Calculated properties

Crystal, Space group, System, Theory, Remark, Result
the gas-phase dissociative ionization e⁻ + PtO(OH)2 → Pt(OH)2 + O⁺ + 2 e⁻, -, -, B2GP-PLYP-D3(BJ)//ωB97X-D3(BJ), not checked against measurements; a ground state's spin is unsure, "E_th (thermochemical, 0 K) 17.11 eV"
zb-AlN:Nd with Nd on 16.7% of cation sites, -, "stress-free, one quasi-random Al40Nd8N48 cell", r2SCAN+rVV10, not checked against measurements, total energy difference with respect to the wurtzite phase 64.6 meV per formula unit
copper, "Fm-3m, cubic", Cu-site Nb at the energy barrier top for 1/2[1-10] shear on (110), r2SCAN, not checked against measurements; the reference site may not be converged, "E_seg at the site nearest the fault plane, negative for binding -0.070 eV; minimum segregation energy among sites near the fault, negative if attractive -0.153 eV"
"ideal flat Si-terminated CaSi2(10-11) surface of the R-3m phase, free of adsorbates", -, "cut with its top layer 1.02 Å above the next (Si) layer, primitive surface cell", r2SCAN, -, top interlayer relaxation Δd_12 (negative = contraction) 27.5 %